DFT results

* monoclinic HfZrTiTeSe5 in Cm, #8: LDA (remark: doubtful: it includes the strain energy of another functional's geometry) E_form -1.2 eV atom⁻¹
* orthorhombic BiSbSe3 in Pmn2_1, #31: rVV10 E_form -0.3 eV atom⁻¹
* monoclinic NiCu2Sn4 in C2/m, #12: LDA (remark: doubtful: it includes the strain energy of another functional's geometry) E_form -0.1 eV atom⁻¹
* monoclinic ZrICl in C2/m, #12, free-standing 2D crystal, thickness 1 layer: r2SCAN+D3(BJ) E_form -1.6 eV atom⁻¹